Computed values

DFT (PBEsol) predicts that the (010) surface of IrIn3 [Pnma] (8.3 Å film) has a work function of 3.87 eV.